Computed values

crystal & system & theory & remark & result \\
\hline
scission of Al(C2H5)I2* into AlI2* and C2H5* on Al-terminated ZrAl3 (110) in the D0₂₃ (ZrAl3-type) structure & - & rev-vdW-DF2 & this method missed its lab check; the saddle has no imaginary mode on a rigid slab & activation energy from the adsorbed reactant 0.23 eV; energy of the activated complex relative to the reactant in the gas phase -1.97 eV \\
ligand-exchange pathway from AlH2(C2H5) + SiH4 to AlH3 + SiH3CH2CH3 in the gas phase & - & ωB97X-D3(BJ) & - & length of the new aluminum–hydrogen bond in the first reaction product 1.59 Å; Mayer bond order of the new Al-H bond in the first product 0.95; Hirshfeld charge q(Al) in the first product 0.49 e; Si-C distance (new bond, second product) 1.87 Å; Mayer bond order of the new Si-C bond in the second product 1.06; Hirshfeld atomic charge of Si in the second reaction product 0.30 e \\
second transition structure in the aqueous cleavage of the W-O bond of WO2(OH)-OWO2OH (a cluster model of WO3) by HF2⁻ in the presence of NH4⁺ & 3 further explicit waters, etchant at 1 mol/L, its parts already together, a path on which the metal first binds the new group; at this point: W-F forms and H transfer & ωB97M-V/SMD//B3LYP-D4 & - & Wiberg bond order (WBO) of the forming tungsten–fluorine bond 0.15 \\
Zn-O bond cleavage in Zn(OH)(H2O)2-OZn(OH)(H2O)2 (a cluster model for In, Ga, Zn or Sn oxides such as IGZO or ITO) by aqueous HCl & 3 further explicit waters, etchant at 1 mol/L, its parts already together, a path on which the metal first binds the new group & PBE0-D3(BJ)/SMD//B3LYP-D4 & this method missed its lab check; includes the metal's uptake of water; the metal may hold too few waters; forms with a further bridge, which can be much lower, were left out & complexation free energy at 25 °C (reactant complex minus separated reactants) -54.4 kJ/mol; Gibbs free energy of the intermediate (bond intact, new non-water ligand on the metal) relative to the separated reactants at 25 °C -83.8 kJ/mol; ΔG(isolated reactants → transition state 2) for cleavage of the Zn–O bond at 25 °C -43.5 kJ/mol \\